First-principles data

PBE run on Nb2VCN2 (I4/mmm), (001) surface plane, 20.0 Å thick finished: work function = 3.0 eV
AM05 run on TaTiC2 (P4/mmm), (110) surface plane, 4.4 Å thick finished: work function = 3.4 eV
PBE run on B2 CoFe, (110) surface plane, 12.1 Å thick finished: work function = 4.8 eV
PBE run on Cs2TaCl6 (Fm-3m), (111) surface, 18.4 Å film finished: work function = 3.2 eV
PBE run on LaIrSi3 (I4mm), (100) surface plane, 4.3 Å thick finished: work function = 4.1 eV
rev-vdW-DF2 run on L10 PdPt (P4/mmm), (110) surface, 5.8 Å film finished: work function = 5.6 eV
PBE run on Ag3Cd (P6_3/mmc), (0001) surface plane, 4.8 Å thick finished: work function = 4.4 eV
PBE run on TiPdAlAs (Pmn21), (100) surface, 5.4 Å film finished: work function = 4.4 eV
PBEsol run on Ta2NbC3 (I4/mmm), (001) surface, 13.3 Å film finished: work function = 3.8 eV
PBEsol run on titanium monosilicide, (100) film, about 13 Å thick, with aluminum in place of the outermost silicon finished: work function = 3.4 eV
LDA run on PdTa2S3Se3 (Cm), sheet, 2 layers finished: work function = 5.5 eV
r2SCAN run on L10 PdHg, (110) surface plane, 12.7 Å thick finished: work function = 4.4 eV
r2SCAN run on Li3Al2 (R-3m), (0001) surface, 14.1 Å film finished: work function = 4.3 eV
r2SCAN run on LaNiGa2 (Cmmm), (100) surface, 8.5 Å film finished: work function = 3.8 eV
PW91 run on PtNiGe2 (Pmn2_1), (010) surface plane, 11.2 Å thick finished: work function = 4.7 eV
PBEsol run on Co3Ge2 (P-6m2), (11-20) surface plane, 5.8 Å thick finished: work function = 4.9 eV
PBE run on IrMoO5 (Amm2), (110) surface, 6.8 Å film finished: work function = 6.4 eV
PBE run on NiAs-type titanium monoarsenide, (11-20) surface plane, 9.0 Å thick finished: work function = 4.2 eV
PBEsol run on TiTaCN (R3m), (11-20) surface plane, 6.1 Å thick finished: work function = 3.9 eV
PBEsol run on titanium(II) oxide, (10-11) film, about 7 Å thick, with selenium in place of the outermost oxygen finished: work function = 4.5 eV
revPBE run on FeCo4 (I4/mmm), (110) surface plane, 5.2 Å thick finished: work function = 4.2 eV
LDA run on TaNbC2 (P-3m1), (10-10) surface, 16.2 Å film finished: work function = 4.9 eV
PBEsol run on KNi2Se2 (I4/mmm), (100) surface plane, 7.7 Å thick finished: work function = 3.8 eV
PBE run on TaW2, (10-10) film, about 8 Å thick ({211} on the underlying cubic axes) finished: work function = 4.3 eV
r2SCAN run on hcp Ru (P63/mmc), (10-10) surface, 18.6 Å film finished: work function = 4.8 eV [observed: work function = 4.6 eV (single crystal, (10-10) face, recommended from several methods)]
PBEsol run on δ-hafnium(III) nitride, (001) surface plane, 4.5 Å thick finished: work function = 2.9 eV [observed: HfN (Fm-3m): work function = 3.7 eV]
PBE run on tungsten mononitride (P6_3mc), (10-10) surface plane, 7.6 Å thick finished: work function = 4.3 eV [observed: WN (phase not stated): work function = 5 eV (capacitor top electrode material)]
LDA run on nickel tungsten oxide (P2/c), (001) surface plane, 9.7 Å thick finished: work function = 6.2 eV
vdW-DF-C09 run on hexagonal molybdenum monophosphide, (11-20) surface plane, 11.2 Å thick finished: work function = 4.6 eV
optB86b-vdW run on rock-salt lutetium monobismuthide (Fm-3m), (001) surface plane, 12.3 Å thick finished: work function = 4.2 eV
r2SCAN run on PtNiSi2, (010) film, about 12 Å thick, orientation given in the ordered crystal's axes, with iridium in place of the outermost platinum finished: work function = 4.8 eV
LDA run on Ti2Ag (I4/mmm), (001) surface plane, 11.9 Å thick finished: work function = 4.3 eV